Calculated properties

r2SCAN+rVV10 predicts that a C atom (in C7H8OSi; bonded to 3 H and O) of the adsorbed product of the step O-H* + O-SiPh(OMe)2* → (O)2SiPh(OMe)* + MeOH (earlier: SiPh(OMe)3 binds at O-H and loses OMe as MeOH) on non-crystalline SiO$_2$ carrying 4.1 OH per nm² of surface (surface coverage 0.69 nm⁻²) (remark: one small patch, and a learned potential made the glass; the surface is metastable, as it has a lower form; the product may have lower forms) has a r(C-H) of 1.09 Å, a r(C-O) of 1.44 Å and a height above the topmost non-hydrogen atom of the adsorbate-free surface of 1.8 Å.